Simulation summary

* Ru(0001) slab with H adatoms in threefold fcc sites at full monolayer coverage, surface Ru atom (bonded to 3 H and 9 Ru, and to Si of the adsorbate; 0.3 Å above the adsorbate-free surface's top heavy atom; one of 2 alike) beside reacted SiH2(NHtBu)2 (turned into C8H23N2Si (with H from the slab, on Ru)), at a coverage of 0.63/nm²: r2SCAN ΔSCF on r2SCAN+rVV10 geometries (remark: its lab check passed, but had no case like this; other products may be lower) Ru 3d5/2 BE (vs. EF, one-point calibration to experiment) 280.01 eV, Ru 3d5/2 core-level shift with respect to the substrate line 0.02 eV, Ru 3d5/2 initial-state shift vs. the substrate line -0.11 eV, final-state relaxation term in BE(Ru 3d5/2) − BE(substrate Ru 3d5/2) 0.13 eV